Calculations on Cu8SiS6 (space group Pmn21) with HSE06 yield a magnetic moment of 0.00 Bohr magnetons per atom.